Compound	Space group	Method	dip position in the reflection spectrum [nm]	Reflectance at the dip [%]
Ca4Sn5Ge2	P2/m	DFT-r2SCAN	530	48
Ba2MgSbO6	Fm-3m, cubic	DFT-r2SCAN	670	1